Within r2SCAN ΔSCF, an O atom (neighbours Ga at 1.93 Å (which has 3 O), Zn at 1.94 Å (4 O), Zn at 1.99 Å (4 O), Zn at 2.04 Å (3 O); 2.41 Å from the defect) at an O vacancy holding two H (charge 0; as two H on metals; the missing O was bonded to 1 Ga and 3 Zn; nearest metals Ga at 1.7 Å, Zn at 2.2 Å, Zn at 2.4 Å, Zn at 2.5 Å and Zn at 3.3 Å) in amorphous Ga-Zn-O with Ga:Zn = 1:2 (remark: not checked against measurements; a learned potential made the glass; includes a lasting rearrangement of the glass) is found to have an O 1s BE shift vs. mean O BE of the defect-free film of 0.25 eV. Within ωB97M-V/SMD//B3LYP-D4, Zr-O scission by HOAc (aqueous, ZrO₂ modeled as the cluster Zr(OH)₃-OZr(OH)₃) (3 additional explicit H₂O, etchant at 1 mol L⁻¹, path starting with binding of the new group at the metal center) (remark: this method missed its lab check; includes the metal's uptake of water; the metal may hold too few waters; forms with a further bridge, which can be much lower, were left out) is found to have a Gibbs free energy of the reactant complex relative to the separated reactants at 25 °C of -68.2 kJ mol⁻¹, a Gibbs free energy of the first transition state (Zr-O bond formation and H transfer) relative to the separated reactants at 25 °C of -58.6 kJ mol⁻¹, a Gibbs free energy at 25 °C of intermediate Int1 (after the metal binds a new ligand other than water, before bond cleavage) referenced to the infinitely separated reactants of -117.6 kJ mol⁻¹, a ΔG of the second intermediate vs. separated reactants (bond intact, new ligand other than H2O on the metal, 25 °C) of -79.2 kJ mol⁻¹, a ΔG(TS3, Zr–O cleavage) vs. separated reactants at 25 °C of -67.8 kJ mol⁻¹ and a Gibbs free energy change from the separated reactants to the product complex at 25 °C of -78.4 kJ mol⁻¹. Within HSE06 on r2SCAN+rVV10 geometries, an SnS-type monolayer of SnSiS2 (Si and S above, Sn and S below) (relaxed from a polar start) (remark: not checked against measurements; another form is lower than the polar one) is found to have a computed bandgap of 1.5 eV. The recoil ejection of HfCl2 from the surface of reconstructed bare monoclinic HfO₂(001) with O then replaced by 2 Cl at 5.7 per nm² (outward normal recoil of the whole HfCl₂ group, 1 Hf-O and 2 Hf-Cl bonds to the surface, Hf 1.98 Å below the highest atom, 1.06 nm² cell at 0 K) was studied in r2SCAN molecular dynamics (remark: not checked against measurements), where its estimated outward translational kinetic energy of emitted HfCl₄ far from the surface, given a recoil of 4.181 eV equals 0.24 eV, its estimated outward translational kinetic energy of emitted HfCl₄ far from the surface, given a recoil of 4.411 eV equals 0.44 eV, its estimated outward translational kinetic energy of emitted HfCl₄ far from the surface, given a recoil of 5.908 eV equals 1.60 eV, its estimated outward translational kinetic energy of emitted HfCl₄ far from the surface, given a recoil of 9.846 eV equals 4.95 eV and its estimated outward translational kinetic energy of emitted HfCl₄ far from the surface, given a recoil of 16.41 eV equals 9.89 eV. An In atom (neighbours O at 2.12, 2.13, 2.14, 2.22, 2.26 and 2.27 Å; nearest metal Zn at 2.98 Å; 3.53 Å from the defect) at an O vacancy (charge +2; the missing O was bonded to 2 Ga; nearest metals Ga at 1.6 Å, Ga at 2.7 Å, Zn at 2.8 Å, Ga at 3.1 Å and In at 3.5 Å) in a-In–Ga–Zn–O with cation ratio In:Ga:Zn = 1:3:2 was studied in HSE06 on r2SCAN geometries (remark: such values missed their lab check, which had only other elements; a learned potential made the glass; includes a lasting rearrangement of the glass), where its ¹¹⁵In quadrupolar coupling constant C_Q equals 149 MHz and its quadrupolar asymmetry equals 0.70. The band of the O-H stretch of weakly hydrogen-bonded OH bonded to Ga (one mode per cell) at the reacting site after the step O-ZrCl3* + H2O → O-ZrCl2(OH)* + HCl (earlier: ZrCl4 binds at O-H and loses Cl as HCl) on amorphous InGaZnO₄ surface model (OH coverage = 6.9 nm⁻²) (in-plane cell area of 1.2 nm²) was studied in DFT (PBEsol) (remark: not checked against measurements; one small patch, and a learned potential made the glass; other bonds also changed, which the equation doesn't show; the product may have lower forms; rough, from few k-points), where its infrared intensity per cell, sum of the two in-plane polarizations equals 540 km/mol. Within DFT (r2SCAN), a Zn atom (bonded to 4 O; 2.71 Å from the defect) at interstitial H (charge -1; as H on metal; nearest metals Zn at 1.7 Å, Zn at 1.8 Å, Zn at 2.2 Å, Zn at 2.7 Å and Zn at 2.7 Å) in amorphous In-Zn-O with In:Zn = 1:5 (remark: not checked against measurements; a learned potential made the glass; usually not the lowest form at this charge; without the cell's charged background, about 0.2 eV higher per unit of positive charge; with the core hole its sign may differ) is found to have an initial-state Zn 1s binding energy relative to the average for zinc in the defect-free film of -0.01 eV and a ΔEB(Zn 1s, initial state) with respect to the same site in the defect-free cell of -0.18 eV. Within optB88-vdW//rev-vdW-DF2, the reaction Al(Me-amd)I2* → Al(Me-amd)I* + I* on Al/Cu-terminated θ-CuAl2(101) (Me-amd: N,N'-dimethylacetamidinate) (remark: this method puts whole depositions too far uphill) is found to have a reaction energy with each species adsorbed separately of -0.08 eV. Within PBE0-D3(BJ)/SMD//B3LYP-D4, HF₂⁻ attack on a Si(OH)₂F-OSi(OH)₃ cluster representing SiO₂ with Si–O bond rupture in aqueous medium (with 6 extra explicit water molecules and 1 M etchant, via an associative route) (remark: this method missed its lab check) is found to have a Gibbs free energy of the reactant complex relative to the separated reactants at 25 °C of -20.5 kJ mol⁻¹, a Gibbs free energy of the first transition state (Si-F bond formation and H transfer) relative to the separated reactants at 25 °C of 29.9 kJ mol⁻¹, a Gibbs free energy change for forming the intermediate adduct from the separated reactants at 25 °C of -1.9 kJ mol⁻¹, a G_rel of transition state 2 (H transfer and Si–O bond rupture, 25 °C, zero at the isolated reactants) of 27.6 kJ mol⁻¹ and a Gibbs free energy change from the separated reactants to the product complex at 25 °C of -15.1 kJ mol⁻¹. Within LAK on r2SCAN geometries, an O atom (bonded to 3 Ga; 2.66 Å from the defect) at an O vacancy holding one H (charge +1; as H on metal; the missing O was bonded to 3 Ga; nearest metals Ga at 1.9 Å, Ga at 2.0 Å, Ga at 2.3 Å, Ga at 3.4 Å and Ga at 3.4 Å) in amorphous Ga-Zn-O with Ga:Zn = 5:1 (remark: such values missed their lab check; a learned potential made the glass) is found to have a NQCC C_Q for ¹⁷O of 5.13 MHz. A Mo atom (in ClMoO2; bonded to 2 O and Cl, and to 2 O of the surface) of reacted MoO2Cl2 (split into ClMoO2 (on O and Zn) and Cl (on Zn)) on bare wurtzite ZnO(10-10) (coverage 0.75 per nm²) was studied in PBEsol ΔSCF on r2SCAN+rVV10 geometries (remark: its lab check passed, but had no case like this; its calibration, in a metal, may not carry over; other products may be lower; less sure, as electrons probably drifted into a level that the hole pulls down; functionals disagree widely; less sure for a transition metal in a compound), where its EB(Mo 3d5/2) (adsorbate-free surface E_vac = 0, calibrated to one experimental line) equals 236.68 eV. Within DFT (r2SCAN), C diffusion along the coincidence interface of Ru(0001) with Ta-terminated WC-type TaN(0001) (16:13 supercell match, relative rotation 13.9°, with the strain (2.2% and 2.2%) applied to TaN) (remark: this method missed its lab check; an idealized interface; metastable, as the host can rebuild around the defect) is found to have an E_seg relative to the most stable bulk Ru site (negative = bound) of -2.35 eV.